DFT results

formula  space group  method  plasma frequency ωp [eV]  square root of the mean-square Fermi velocity [×10⁵ m/s]  resistivity–mean free path product (ρλ) [×10⁻¹⁶ Ω m²]  minimum unscreened plasma frequency [eV]  Drude plasma energy (maximum over directions) [eV]  ρ0λ along the best axis [×10⁻¹⁶ Ω m²]
Hf2 Pd1 Ta1  P4/mmm, No. 123  r²SCAN  5.19  5.44  10.2  3.64  5.81  8.33
As3 Ge1 Ni4 Y2  P-4m2, No. 115  r²SCAN  3.72  4.21  16.1  2.84  4.09  13.5